Computed values

Q: What does PBEsol on HSE06 geometries give for the $\mathrm{Ca_{Ga}}$–$\mathrm{Mn_{Ga}}$ center in GaN (charge -1, spin 2, about Cs symmetry, nucleus: Ga with 4 N at 1.91 to 1.97 Å, 3.22 Å from the atom with the most spin, mean of 2 alike) (remark: the isotropic part lacks core polarization)?
A: The isotropic ⁶⁹Ga hyperfine coupling a is 32.6 MHz and the axial ⁶⁹Ga hyperfine coupling b (A∥ = a + 2b) is 1.97 MHz.